Computed values

With LDA, we obtain for Os3Cr (Pmmn, no. 59) a DOS near E_F (about ±0.2 eV) of 0.799 states/eV per atom.
With HISS, we obtain for Al5Cu4Rh (C2/m, no. 12) (+4.5% equibiaxial strain in (010)) a DOS near E_F (about ±0.2 eV) of 0.223 states/eV per atom, an E_strain of 39.35 meV/atom and an average in-plane stress (tensile positive) of 8.743 GPa.
With LDA, we obtain for ZnCa (Cmcm, no. 63) (+1.2% shear deformation between [100] and [010]) a DOS near E_F (about ±0.2 eV) of 0.828 states/eV per atom, an E_strain of 0.203 meV/atom and a stress in shear of 0.219 GPa.
With LAK, we obtain for AlRh2Ti (P4/mmm, no. 123) a DOS near E_F (about ±0.2 eV) of 0.640 states/eV per atom and a mean Fermi velocity ⟨v_F⟩ of 3.404 10⁵ m/s.
Calculations on AgCuCo6 (Pmm2, no. 25) (under an applied pressure of 10 GPa) with MS-B86bl yield a DOS near E_F (about ±0.2 eV) of 0.699 states/eV per atom, a spin polarization P close to the Fermi level of -58.87 % and a largest on-site spin moment of 1.888 μB.
With r2SCAN, we obtain for GeBi2Se2Te2 (R-3m) (at 4 GPa) a DOS near E_F (about ±0.2 eV) of 0.414 states/eV per atom.
Calculations on FeB-type TiSi (Pnma) (+1.2% shear strain between [001] and [100]) with LDA yield a DOS near E_F (about ±0.2 eV) of 0.320 states/eV per atom.
Calculations on ordered PtSi0.25Ge0.75 (Pm, no. 6) (+2% equibiaxial strain in (100)) with PBEsol yield a DOS near E_F (about ±0.2 eV) of 0.280 states/eV per atom, an E_strain of 8.132 meV/atom and an average in-plane stress (tensile positive) of 3.986 GPa.